With r²SCAN on HSE06 geometries, we obtain for the titanium-boron pair (Ti_Mg–B_Mg) in rock-salt MgO (charge +1, spin 1, about C1 symmetry, nucleus: Mg with 5 O at 2.01 to 2.10 Å, 3.05 Å from the atom with the most spin) (remark: the isotropic part lacks core polarization) an isotropic HFCC of magnesium-25 of -1.33 MHz and an axial component b of the ²⁵Mg hyperfine tensor (A_∥ = A_iso + 2b) of -0.33 MHz.